{"compound": "Ca3Ga2O6", "space_group": "I4/mmm", "method": "GGA-PBEsol", "bulk modulus K [GPa]": 135}